Calculated properties

BLYP gives Ta6CN2 in P312, No. 149 a volume of 14.0 A^3/atom.